Calculated properties

NaNi47Cu16 [I4/mmm] was studied in r2SCAN meta-GGA, where its magnetic moment per atom equals 0.42 μB per atom.